When NpHgNaBr6 (P312, no. 149) is calculated with r2SCAN+U, the formation energy relative to the convex hull is 80 meV per atom and the D_calc is 5.41 g cm⁻³.